Computed values

RPBE//r2SCAN+rVV10 gives the removal of one surface atom as H2O(g) on hydroxylated bixbyite In2O3(111) slab with 3.4 OH_br per nm² plus 3.4 adsorbed HCl per nm² (1.78 nm² cell) (remark: not checked against measurements; a rebuilt layer, which a real surface needn't reach; an upper bound) a removal energy (at the easiest site found, with any ligands taken from the surface) of 0.31 eV.

transition-state theory on HSE06-D3(BJ)//r2SCAN+rVV10 gives the reaction Si-H* + InMe3 → Si-InMe2* + CH4 (ligand exchange on a hydrogen-ended surface) on Si(111) with all top-layer Si atoms singly H-terminated (1.15 nm² cell) (remark: not checked against measurements) a log10 of the rate of crossing the barrier in s⁻¹ (from the gas at 1 Torr, per free site, 100 °C) of -8.2, a log10 of the rate of crossing the barrier in s⁻¹ (from the gas at 1 Torr, per free site, 200 °C) of -6.4, a log10 of the rate of crossing the barrier in s⁻¹ (from the gas at 1 Torr, per free site, 300 °C) of -5.2, a log10 of the rate of crossing the barrier in s⁻¹ (from the gas at 1 Torr, per free site, 400 °C) of -4.3, a log10 of the rate constant of crossing the barrier in s⁻¹ (from the adsorbed state, 100 °C) of -3.8 and a log10 of the rate constant of crossing the barrier in s⁻¹ (from the adsorbed state, 200 °C) of -0.6.

CCSD(T)//ωB97X-D3(BJ) gives the gas-phase dissociative electron attachment e⁻ + GeH2(iBu) → GeH(iBu)⁻ + H (remark: not checked against measurements) a thermochemical threshold energy at 0 K of 1.52 eV.

optB88-vdW//rev-vdW-DF2 predicts that the reaction Al(CH3CH(CH2)CH3)2(EtCp)* → Al(CH3CH(CH2)CH3)(EtCp)* + CH3CH(CH2)CH3* on Al/Ir-terminated IrAl(110) (remark: this method puts whole depositions too far uphill) has a reaction energy (each species adsorbed separately) of -0.42 eV.